Simulation summary

[optB88-vdW//rev-vdW-DF2] fragmentation of Rh(100)-bound SiHOC(CF3)(CHC(CF3)(O)) into SiH and hexafluoroacetylacetonate (hfac) adsorbates, hfac: hexafluoroacetylacetonate (remark: not checked against measurements): ΔE of reaction with adsorbates at infinite separation = -0.42 eV
[RPBE//rev-vdW-DF2] reaction Al(CH3)* → Al* + CH3* on Al/Cu-terminated θ-CuAl2(101) (remark: this method puts whole depositions too far uphill): ΔE of reaction with adsorbates at infinite separation = 0.22 eV
[rev-vdW-DF2] HCOOH* → COOH* + H* on Ir(111) already carrying 7.8 × 10¹⁴ Cl adatoms/cm², surface cell area 1.03 nm² (remark: not checked against measurements; the layer rearranges into a higher form than its reference, and a lower one may exist; the search may have missed a lower arrangement of the layer): ΔE of reaction with adsorbates at infinite separation = -0.28 eV
[RPBE//r2SCAN+rVV10] (101) surface of α-cristobalite SiO2 with 4.9 Q³ silanols per nm², reaction O-SiH2I* + O → O-SiHI* + OH (hydrogen abstraction by a radical; following O-H* + SiH2I2 → O-SiH2I* + HI; the grafted Si is bonded to one O of the surface), 1.63 nm² supercell (remark: not checked against measurements): overall reaction energy ΔE (isolated reactants → isolated products) = -0.87 eV
[optB88-vdW//rev-vdW-DF2] the reaction Ni(Cp)* → Ni(cyclo[CCHCHCHCH])* + H* on Al-terminated NiAl(100) (remark: this method puts whole depositions too far uphill): ΔE of reaction with adsorbates at infinite separation = 0.02 eV
[optB88-vdW//rev-vdW-DF2] reaction Zr(CH3CH(CH2)CH3)F3* + H* → ZrF3* + CH3CH(CH3)CH3* on Al-terminated D023-ZrAl3(110) (remark: this method puts whole depositions too far uphill): ΔE of reaction with adsorbates at infinite separation = 0.31 eV
[rev-vdW-DF2] dissociation of adsorbed SiIN(C(CH3)(NCH(CH3)2))(CH(CH3)2) into adsorbed iPr-amd and adsorbed SiI on Co/Si-terminated CoSi2(110), iPr-amd: N,N'-diisopropylacetamidinate (remark: not checked against measurements): ΔE of reaction with adsorbates at infinite separation = -0.71 eV